HSE06 on r²SCAN geometries gives an O atom (bonded to 1 In and 3 Zn; 3.67 Å from the defect) at an O vacancy holding one H (charge +1; as H on metal; the missing O was bonded to 2 Ga and 1 Zn; nearest metals Zn at 2.0 Å, Ga at 2.5 Å, Ga at 3.3 Å, In at 3.6 Å and In at 3.7 Å) in amorphous InGaZnO4 of low density (4.75 g/cm³) (remark: such values missed their lab check; a learned potential made the glass; includes a lasting rearrangement of the glass) a quadrupole coupling C_Q of ¹⁷O of -3.24 MHz.